DFT results

1. Al2SeSCl2 [Pm]: TASK median photon energy of the optical transitions 9.663 eV
2. Ca2CdZnSe4 [Amm2]: HSE06 hybrid DFT median photon energy of the optical transitions 6.189 eV
3. SO₃ [P2₁/c], +3% biaxial strain in the (001) plane: rev-vdW-DF2 median photon energy of the optical transitions 10.05 eV, E(ε) − E(0) 2.076 meV per atom, average in-plane stress (tensile positive) 1.195 GPa
4. Sr₂SI₂ [P-3m1]: HSE06+BSE median photon energy of the optical transitions 6.221 eV
5. InAl₅SbAs₅ [P3m1]: r2SCAN meta-GGA median photon energy of the optical transitions 4.498 eV
6. Y2Ga4ScAlN8 [Amm2], -1% uniaxial strain along [001]: HLE16 median photon energy of the optical transitions 6.597 eV
7. Au₂HgSiS₃Se [Cm]: DFT (PBEsol) median photon energy of the optical transitions 3.820 eV
8. cubic SrTiO3 [Pm-3m], +4.5% shear strain between [001] and [110]: r2SCAN meta-GGA median photon energy of the optical transitions 6.194 eV, E(ε) − E(0) 9.230 meV per atom, τ_shear 5.486 GPa